First-principles data

At the rev-vdW-DF2 level, the reaction Al(CH3)(Cp)* → Al(CH3)* + (Cp)* on Al/Rh-terminated RhAl(110) shows a Al-C distance in the transition state (breaking bond) of 2.77 Å, a magnitude of the transition state's imaginary frequency (rigid slab) of 131 cm-1, a net Bader charge on the adsorbate in the transition state of 0.54 e and a zero-point correction to the forward barrier of -0.01 eV.